Simulation summary

formula & symmetry & system & method & remark & result \\
\hline
La2PtGe3 (lanthanum platinum germanide) & Pmm2 & Ca_La (next to 8 Ge and 4 Pt), site fraction 1/8 & BEEF-vdW & - & mean density of states in a window of roughly ±0.4 eV centred on E_F 0.466 states/eV per atom \\
Pd3PtGe2 (palladium platinum germanide) & C2/c & - & DFT-PBEsol & doubtful: it relaxed to a cell whose proportions differ from the given one's by over 8%; without LO-TO splitting & highest phonon wavenumber at q = 0 (without LO–TO splitting) 278 cm-1 \\
Nb-W-Mo compound Nb6WMo5 & Immm & (001) slab, 6.8 Å thick layer & DFT (r2SCAN) & - & average nearest-neighbor distance ⟨d_NN⟩ 2.750 Å; film thickness t from the outermost nuclear positions 4.488 Å; minimum interatomic distance 2.737 Å \\
Sr3Cr2O8 & C2 & (100) surface, 12.9 Å film & SOGGA & doubtful: it includes the strain energy of another functional's geometry & surface energy γ 0.66 J m⁻² \\
Ba2Sr2Bi2S (barium strontium bismuth sulfide) & I4/mmm & - & AM05 & - & harmonic mean of the directional hole effective masses 0.417 m0; highest zone-center phonon frequency of the computed cell 320.8 cm-1 \\
KO2Cl & Cmcm & Se_Cl, site fraction 1/8 & DFT (r2SCAN) & - & computed E_LUMO − E_HOMO 0.965 eV \\
Mn3CoSi & P213 & (001) surface, 6.0 Å film & hybrid DFT (HSE06) & - & mean density of states in a window of roughly ±0.2 eV centred on E_F 0.224 states/eV per atom; spin polarization near E_F 27.67 %; largest on-site spin moment 4.140 μ_B \\
Nb-W-Mo compound NbWMo3 & I4mm & (100) slab, 6.3 Å thick layer & hybrid DFT (HSE06) & doubtful: it includes the strain energy of another functional's geometry & surface energy γ 3.72 J m⁻² \\